Calculated properties

PBE0 run on rock-salt NaCl in Fm-3m finished: formation energy per atom = -2.0 eV/atom; vs expt.: formation enthalpy -411.15 kJ/mol (halite, 298 K)
r²SCAN run on La₃Mg in Pm-3m, #221 finished: density = 5.41 g/cm³, cohesion energy = 3.41 eV/atom, DOS at the Fermi level = 1.22 per eV per atom
r²SCAN run on Zr₃Co₃In₃H₂ in P-62m, #189 finished: site magnetic moment (max.) = 1.16 μB, unsigned degree of spin polarisation at EF = 19 %
PBE run on TaWB in Cmcm, #63 finished: shear modulus μ = 179.6 GPa, Young's modulus of elasticity = 448 GPa
r²SCAN run on NiCuZn₂ in Fm-3m, #225 finished: shear modulus μ = 40 GPa, Young's modulus of elasticity = 110 GPa
r²SCAN run on CuCoTiO₄ in Imma, #74 finished: formation energy per atom = -1.9 eV/atom
r²SCAN run on Zr₂CoAs in P2₁/m, #11 finished: volume = 18 A^3/atom
HSE06 run on Na₂BeF₄ in P-3m1, #164 finished: computed energy band gap = 8.8 eV
r²SCAN run on DyMn₄O₈ in Cm, #8 (remark: 4f moments left out) finished: site magnetic moment (max.) = 4.03 μB, Js = 0.24 T, lowest energy among non-FM spin configurations, referenced to FM = -49 meV per magnetic atom
r2SCAN+rVV10 run on ThPtSn in F-43m, #216 finished: density = 11.67 g/cm³, energy above the convex hull of competing phases = -90 meV atom⁻¹, cohesion energy = 6.47 eV/atom
r²SCAN run on LiSrAlAs₂ in Pmc2₁, #26 finished: formation energy per atom = -1.0 eV/atom
r²SCAN run on K3NaCaAs2 in P-4m2 finished: density = 2.68 g/cm³, energy above the convex hull of competing phases = 233 meV atom⁻¹, cohesion energy = 2.14 eV/atom